Computed values

Mg2NiAg (P4/mmm)
functional: DFT-PBEsol
Debye temperature from elastic constants: 323.6 K

Zr$_4$Ta$_4$Ag$_3$Au (I4mm, tetragonal)
functional: PET-OMAD-S (machine-learned potential)
bulk modulus B: 134 GPa